- tetragonal Al2MgSiP4 (I-42m, tetragonal): the Wannier-Mott model (on r²SCAN's masses and permittivity) (remark: by the Wannier-Mott model) calculated binding energy of the exciton associated with the optical gap 0.04 eV
- orthorhombic Ga2MgSiP4 (Pmn21, orthorhombic): the Wannier-Mott model (on r²SCAN's masses and permittivity) (remark: by the Wannier-Mott model) calculated binding energy of the exciton associated with the optical gap 0.03 eV
- Mg9HgAl4Se16 (C2): the Wannier-Mott model (on r²SCAN's masses and permittivity) (remark: by the Wannier-Mott model) calculated binding energy of the exciton associated with the optical gap 0.11 eV
- tetragonal ordered MgTe0.75Se0.25 (P-4m2, tetragonal): the Wannier-Mott model (on r²SCAN's masses and permittivity) (remark: by the Wannier-Mott model) calculated binding energy of the exciton associated with the optical gap 0.10 eV